Within r²SCAN+rVV10, bis(ethylcyclopentadienyl)ruthenium adsorbed on a full inhibitor layer of ethanethiol (bound by EtSH → C2H5S* + ½ H2; 6.3 per nm²), less one molecule per cell, on bare (0001) face of ruthenium (1.57 nm² cell) is found to have a d(Ru_mol···H_inh), shortest of 3.10 Å, a Δz of the precursor's Ru from the undisturbed layer's top heavy atom, positive above it of 3.0 Å and a net Bader charge on the adsorbed molecule of 0.01 e.
Benzenethiol adsorbed on OH-terminated amorphous HfO2 (6.7 OH nm⁻²) (1.19 nm² cell) was studied in transition-state theory on HSE06-D3(BJ)//r²SCAN+rVV10 (remark: not checked against measurements; one patch of a glass that a learned potential made), where its Arrhenius activation energy of molecular desorption at 250 °C equals 1.14 eV, its base-10 logarithm of the rate constant for desorption of the intact molecule in s⁻¹ at 150 °C equals 3.9, its base-10 logarithm of the rate constant for desorption of the intact molecule in s⁻¹ at 250 °C equals 6.5, its base-10 logarithm of the rate constant for desorption of the intact molecule in s⁻¹ at 350 °C equals 8.3 and its base-10 logarithm of the rate constant for desorption of the intact molecule in s⁻¹ at 450 °C equals 9.5.
An O atom (bonded to 1 In, 2 Ga and 1 Zn; 3.33 Å from the defect) at interstitial H (charge -1; as H on metal; nearest metals In at 1.8 Å, Ga at 3.0 Å, Ga at 3.0 Å, In at 3.0 Å and Zn at 3.1 Å) in a-InGaZnO4 at a low density of 4.75 g/cm³ was studied in r²SCAN (remark: not checked against measurements; a learned potential made the glass; usually not the lowest form at this charge; without the cell's charged background, about 0.2 eV higher per unit of positive charge; with the core hole its sign may differ), where its ΔE_B(O 1s, initial state) with respect to the pristine-film O average equals 0.51 eV and its change in the atom's initial-state O 1s binding energy on introducing the defect equals -0.04 eV.
an antipolar Pbca ZrO2 (100) slab in vacuum (6 cation layers) (indexed on a 10.1 × 5.3 × 5.1 Å cell, with 3 H2O taken up on each face per 27 Å² cell) was studied in one-shot HSE06 on r²SCAN+rVV10 orbitals and geometries (remark: not checked against measurements; some molecules are loosely bound and turn easily; sensitive to the arrangement of H; the k-mesh can miss a band edge), where its average ionization potential of the two surfaces equals 7.26 eV, its electron affinity χ (two-surface average) equals 1.56 eV and its computed E_gap (counting any surface states) equals 5.7 eV.
the (0001) surface of α-Al2O3 with 5.1 HCl per nm² adsorbed on the clean surface (1.37 nm² cell) was studied in r²SCAN+rVV10, where its mean net atomic charge (Bader) of added H with 1 O neighbours equals 0.63 e and its mean bonded H-O interatomic distance, added H attached to 1 O equals 0.974 Å.
Within PBE0-D3(BJ)/SMD//B3LYP-D4, Si–O bond scission by aqueous HF in the presence of H3O⁺ for the SiH2(OH)–OSiH3 cluster model of hydrogen silsesquioxane (HSQ) (3 further explicit waters, etchant at 1 mol/L, its parts already together, associative path) (remark: this method missed its lab check) is found to have a Gibbs free energy of the reactant complex relative to the separated reactants at 25 °C of 27.4 kJ mol⁻¹, a free energy of TS1 with respect to the isolated reactants at 25 °C (Si–F formation with 3 H transfers) of 60.2 kJ mol⁻¹, a relative free energy ΔG of the adduct IM1 at 25 °C (separated reactants taken as zero) of 23.0 kJ mol⁻¹, a second-intermediate free energy referenced to the free reactants (adduct, 25 °C) of 47.6 kJ mol⁻¹, a G(INT3, adduct) − G(separated reactants) at 25 °C of 30.5 kJ mol⁻¹ and a product-complex free energy at 25 °C, referenced to the free reactants of 16.2 kJ mol⁻¹.
Within r²SCAN on HSE06 geometries, the Cu interstitial in quartz (silicon dioxide) (P3221, no. 154) (charge 0, spin 1/2, about C2 symmetry, nucleus: O with 2 Si at 1.60 to 1.64 Å, 3.56 Å from the atom with the most spin, mean of 2 alike) (remark: this charge is never the stable one) is found to have an eQV_zz/h at the ¹⁷O nucleus of -5.21 MHz and a Voronoi spin population of the atom of 0.011 electrons.
Within HISS, a Ta substitutional in Si (silicon) (net spin 0 μB at charge +1 and 1 μB at charge 0) is found to have a generalised configuration coordinate offset ΔQ between the +1 and 0 charge states of 10.92 amu^½ Å and a largest atom displacement on changing charge state, +1/0 of 0.74 Å.
gaseous AlBr3 in the saturated vapor over solid Al2Br6 (molecular crystal, space group P21/c, 2 formula units per primitive cell) was studied in r²SCAN-D4//rev-vdW-DF2 (remark: the same calculation in rev-vdW-DF2 missed its lab check on differences between like compounds; melting and decomposition are ignored; a very soft mode may overstate the entropy and pressure), where its mole fraction at the temperature giving a vapor pressure of 1 Torr equals 1.1e-05.
An O atom (neighbours Ga at 1.85 Å (which has 4 O), Ga at 1.86 Å (3 O), In at 2.14 Å (5 O); 3.01 Å from the defect) at an O vacancy (charge +1; the missing O was bonded to 1 In and 2 Ga; nearest metals Ga at 2.1 Å, Ga at 2.5 Å, In at 2.6 Å, In at 3.3 Å and Ga at 3.3 Å) in amorphous In-Ga mixed oxide with a molar In-to-Ga ratio of 2:1 was studied in LAK on r²SCAN geometries (remark: not checked against measurements; a learned potential made the glass; it may ionize in a larger cell; this form is never the stable one in HSE06), where its ¹⁷O isotropic hyperfine coupling constant equals -74.1 MHz, its principal ¹⁷O hyperfine coupling constant of smallest magnitude equals -67.7 MHz, its ¹⁷O hyperfine principal value (intermediate in magnitude) equals -67.9 MHz and its largest-magnitude principal value of the ¹⁷O hyperfine tensor equals -86.8 MHz.
IrI2 adsorbed on Si-terminated IrSi(011) (axes b < a < c) was studied in rev-vdW-DF2 (remark: this method missed its lab check), where its formation energy E_f with respect to solid iridium and gaseous HI and H2 equals -2.35 eV.
A freestanding (100) thin film (t = 1.1 nm) of CoSi (cobalt monosilicide) (P213, no. 198) (20 atomic layers, both faces Co/Si-terminated and cut 0.87 Å above the next Co/Si layer, with 5.2 H atoms/nm² adsorbed in an ordered layer on the top face, 300 K, current along the less conductive in-plane <100> axis) was studied in r²SCAN (remark: not checked against measurements; magnetic here, unlike the bulk, perhaps spuriously; functionals differ widely on its moments), where its G_ball/W (ΔE_F = -0.2 eV) equals 3.02 G₀/nm, its G_ball/W (ΔE_F = -0.1 eV) equals 2.12 G₀/nm, its G_ball/W (ΔE_F = +0.1 eV) equals 2.41 G₀/nm and its G_ball/W (ΔE_F = +0.2 eV) equals 2.88 G₀/nm.
The etch step (*N)3SiF + HF(g) + NH3(g) → (*N)2SiF2 + *NH + NH3(g) (HF breaking the Si-N back bond, with NH3 as the proton's relay) on amorphous Si3N4 substrate covered with NH2 at 4.3 per nm² and NH at 4.3 per nm² (at the Si that starts bonded to F at 1.61, N at 1.74, N at 1.74 and N at 1.75 Å, whose 1.74 Å bond breaks, 1.16 nm² cell) was studied in HSE06-D3(BJ)//r²SCAN+rVV10 (remark: not checked against measurements; its edge-sharing tetrahedra may be unusually reactive; one patch of a glass that a learned potential made; one site of one small amorphous model; the surface is metastable, as it has a lower form), where its reaction energy from separated reactants to separated products equals -1.06 eV, its ΔE (separated reactants → adsorbed products) equals -1.29 eV and its energy required to desorb the volatile reaction product equals 0.23 eV.
the ALD surface step CH3OH* + F* → CH3O* + HF* on Mo(110) with 7.1 nm⁻² of preadsorbed F (1.12 nm² cell) was studied in harmonic transition-state theory on rev-vdW-DF2 (remark: this method missed its lab check on clean surfaces' barriers; the layer rearranges into a higher form than its reference, and a lower one may exist; an adsorbed state may be short-lived), where its log10 of the reverse rate constant in s⁻¹ at 300 °C, per site at unit coverages equals 10.7.
Bis(cyclopentadienyl)ruthenium adsorbed on a full inhibitor layer of pyridine (bound by pyridine → C5H4N* + ½ H2; 4.7 per nm²) on bare (111) face of copper (1.48 nm² cell) was studied in transition-state theory on optB88-vdW//r²SCAN+rVV10 (remark: not checked against measurements; with estimated vibrations), where its Arrhenius activation energy of molecular desorption at 250 °C equals 0.60 eV, its base-10 logarithm of the rate constant for desorption of the intact molecule in s⁻¹ at 150 °C equals 9.1, its base-10 logarithm of the rate constant for desorption of the intact molecule in s⁻¹ at 250 °C equals 10.5 and its base-10 logarithm of the rate constant for desorption of the intact molecule in s⁻¹ at 350 °C equals 11.4.
Within rev-vdW-DF2, adsorbed cyclo[CH(SiI2)CHCHCHCH] on the Si-terminated tetragonal MoSi2(112) surface (remark: this method missed its lab check; the surface itself rearranges) is found to have an E_form using HI, SiH4, CH4 and H2 gases as references of 1.88 eV.
An O atom (bonded to 2 Zn at 1.99 to 2.04 Å and 2 In at 2.22 to 2.29 Å; 6.0 Å into the amorphous InGaZn4O7 from the interface) in a stack of amorphous HfO2 film on amorphous InGaZn4O7 was studied in PBEsol ΔSCF on HSE06 geometries (remark: atoms' shifts narrowly missed their lab check; one small model of the interface), where its O 1s binding energy shift relative to the average inside the amorphous InGaZn4O7 equals -0.46 eV, its O 1s BE shift due to initial-state effects, relative to the average BE inside the a-InGaZn4O7 layer equals -0.29 eV and its final-state contribution to the O 1s core-level shift relative to the mean line inside the amorphous InGaZn4O7 equals -0.17 eV.
SiH3F/RuSi(110) (CsCl-type, Ru/Si-terminated) was studied in r²SCAN+rVV10//rev-vdW-DF2 (remark: the same calculation in rev-vdW-DF2 missed its lab check on binding energies; some starts fell apart, so it may be short-lived), where its ΔG of adsorption at 200 °C and a pressure of 10 Pa, harmonic adsorbate model equals -0.72 eV, its ΔG of adsorption at 300 °C and a pressure of 10 Pa, harmonic adsorbate model equals -0.47 eV and its ΔG of adsorption at 400 °C and a pressure of 10 Pa, harmonic adsorbate model equals -0.22 eV.